crystal & symmetry & case & theory & remark & result \\
\hline
vanadium disilicide (VSi$_2$) & P6$_2$22 & unsupported Ø 0.48 nm nanowire with [0001] axial orientation, made, V$_3$Si$_6$ per period, 9 atoms in total & RPBE on rescaled r²SCAN geometries & partly reconstructed from the ideal cut; functionals differ widely on its moments & largest atomic magnetic moment 1.15 μB; lowest atomic magnetic moment (negative if opposed to the largest) -0.45 μB; net sum of the atomic magnetic moments (per 9-atom cell) 0.28 μB \\
Co & Fm-3m & free-standing 0.52 nm thick (100) film, 3 atomic layers & DFT (PBEsol) & - & largest atomic magnetic moment 1.84 μB; lowest atomic magnetic moment (negative if opposed to the largest) 1.59 μB; net sum of the atomic magnetic moments (per 3-atom cell) 5.27 μB \\
IrSi & Pnma & free-standing 0.42 nm diameter [001] nanowire, 6 atoms per repeat, as Ir3Si3 & RPBE on rescaled r²SCAN geometries & partly reconstructed from the ideal cut & largest atomic magnetic moment 0.34 μB; lowest atomic magnetic moment (negative if opposed to the largest) 0.01 μB; net sum of the atomic magnetic moments (per 6-atom cell) 0.71 μB \\
cobalt monosilicide (CoSi) & P2$_1$3 & unsupported (100) film with a thickness of 1.1 nm, made, film of 20 atomic layers, two mixed Co/Si surfaces cut 0.87 Å above the underlying Co/Si layer, top surface covered with an ordered hydrogen adlayer of 5.2 atoms nm⁻² & DFT (r2SCAN) & magnetic here, unlike the bulk, perhaps spuriously; functionals differ widely on its moments & largest atomic magnetic moment 1.15 μB; lowest atomic magnetic moment (negative if opposed to the largest) -0.30 μB; net sum of the atomic magnetic moments (per 21-atom cell) 3.44 μB \\
MoP & P-6m2 & free-standing 1.11 nm thick (0001) film, 7 atomic layers, both faces Mo-terminated, with 5.5 F atoms/nm² adsorbed in an ordered layer on the top face & PBEsol on rescaled r²SCAN geometries & functionals differ widely on its moments & largest atomic magnetic moment 0.00 μB \\
rhodium (Rh) & Fm$\bar{3}$m & unsupported (100) film with a thickness of 0.76 nm, made, 4 atomic planes, ordered array of 6.9 F adatoms per nm² on the upper surface & DFT (r2SCAN) & magnetic here, unlike the bulk, perhaps spuriously; functionals differ widely on its moments & largest atomic magnetic moment 0.43 μB; lowest atomic magnetic moment (negative if opposed to the largest) -0.06 μB; net sum of the atomic magnetic moments (per 9-atom cell) 0.96 μB \\
ruthenium aluminide (RuAl) & Pm$\bar{3}$m & unsupported Ø 0.81 nm nanowire with [111] axial orientation, made, Al$_{10}$Ru$_{10}$ per period, 20 atoms in total & PBEsol on rescaled r²SCAN geometries & functionals differ widely on its moments & largest atomic magnetic moment 0.00 μB \\
AlPt & P2$_1$3 & unsupported Ø 1.5 nm nanowire with [110] axial orientation, made, Al$_{42}$Pt$_{42}$ per period, 84 atoms in total & PBEsol on rescaled r²SCAN geometries & functionals differ widely on its moments & largest atomic magnetic moment 0.00 μB \\